Computed values

Compound	Case	Theory	Remark	Result
Ru(0001), with a full layer of H in fcc hollows	C atom (in a molecule with no bond to the surface; bonded to 3 H and C; one of 2 alike) of intact adsorbed SiMe3(NEt2), coverage 0.99 per nm²	PBEsol ΔSCF on r²SCAN+rVV10 geometries	its lab check passed, but had no case like this; at best metastable, as a reacted form is lower	C 1s BE (vs. EF, one-point calibration to experiment) 284.15 eV
monoclinic Ga2O3	Ca–Sn complex (CaGa–SnGa), charge +1, spin 1/2, on the Ga site with 6 O at a mean 2.00 Å and the Ga site with 6 O at a mean 2.00 Å, about C1 symmetry, nucleus: O with 2 Ga at 1.90 to 2.06 Å and 1 Ca at 2.30 Å, with the most spin	r²SCAN on HSE06 geometries	-	¹⁷O quadrupole coupling constant -11.2 MHz; Voronoi atomic spin population ρ 0.703 electrons
baddeleyite-type HfO2	In–Cu complex (In_Hf–Cu_i), charge +1, spin 1/2, about C1 symmetry, nucleus: Hf with 7 O at 2.05 to 2.22 Å and 1 Cu at 2.58 Å, 2.58 Å from the atom with the most spin	r²SCAN on HSE06 geometries	-	Voronoi atomic spin population ρ -0.006 electrons
Ga DB (3 N back-bonds) with Si on the Ga site, SiO2 on polar Al0.25Ga0.75N, near-interface	in Al0.25Ga0.75N, 0.5 Å from the metal-polar Al0.25Ga0.75N(0001)/SiO2 interface (no. 1)	r2SCAN	one site in one model; the same calculation in HSE06 missed its lab check	thermodynamic charge transition level ε(+1/0) referenced to the Al0.25Ga0.75N valence band maximum 2.34 eV
Cd-substituted perovskite SrHfO3 (1 Cd on Sr sites per 8 formula units)	P-4m2, stress-free	DD-PBE0 on r²SCAN+rVV10 geometries	not checked against measurements	calculated electronic band gap 6.16 eV
a shorted capacitor of polar (Pca21) Hf0.5Zr0.5O2 (111) between Ir(111) electrodes	6 cation planes thick, ordered alloy, fcc Ir strained to fit the film, abrupt single-domain model, polarization counted from cubic fluorite, polarized from bottom to top, with one O vacancy just above cation plane 1 from the bottom (by its place in the cubic fluorite), on a site that is threefold in the bulk, one per 45 Å², neutral cell, planes counted from the interface that the polarization points away from	r²SCAN+rVV10	not checked against measurements	local band energy relative to EF in cation plane 1, with the defect minus without -0.16 eV; local band energy relative to EF in cation plane 2, with the defect minus without -0.05 eV; local band energy relative to EF in cation plane 3, with the defect minus without -0.06 eV; local band energy relative to EF in cation plane 4, with the defect minus without -0.03 eV; local band energy relative to EF in cation plane 5, with the defect minus without -0.02 eV; local band energy relative to EF in cation plane 6, with the defect minus without 0.00 eV
amorphous Al2O3 on β-Ga2O3(-201)	O atom (bonded to 3 Ga at 1.83 to 1.93 Å; 5.0 Å from the defect's centre; 5.7 Å into the β-Ga2O3 from the interface) at an O vacancy with added 2 H (charge +2; 2.4 Å into the β-Ga2O3 from the interface) in a stack	HSE06 ΔSCF	atoms' shifts narrowly missed their lab check; one small model of the interface; the glass has partly ordered	EB shift of O 1s referenced to the mean line in β-Ga2O3 without the defect 0.74 eV
wurtzite AlN	Sc–Zr complex (ScAl–ZrAl), charge -1, spin 1, about Cs symmetry, nucleus: Al with 4 N at 1.83 to 1.90 Å, 3.24 Å from the atom with the most spin, mean of 2 alike	PBEsol on HSE06 geometries	-	Voronoi atomic spin population ρ 0.013 electrons